First-principles data

bare (110)-oriented Mo, band of the bend of CH bonded to two C and two Mo (mixed with the C-C stretch of CH bonded to two C and two Mo; C-C stretch of CH bonded to two C and Mo; the 5th highest in wavenumber of 7 such; one mode per cell) at the reacting site before the step C5H5* + H* → CpH (earlier: CpH dissociates at a bond to H), cell area 1.1 nm² | r2SCAN+rVV10 (remark: such values missed their lab check in r2SCAN+rVV10) | harmonic frequency: 993 cm-1
[Ge(C4H5O5)(OH)3] in water, tetrahedral, singlet, ligand bound by 1 alcohol O, protonated at carboxyl O ×2; ligand, in any protonation state: L-malate | ωB97M-V/SMD//B3LYP-D4 with no outer waters | Ge charge in Knizia's intrinsic atomic orbital scheme: 1.75 e | intrinsic atomic orbital charge on the L-malate ligand: -0.35 e | average IAO charge per hydroxide ligand: -0.47 e | maximum hydrogen IAO charge: 0.440 e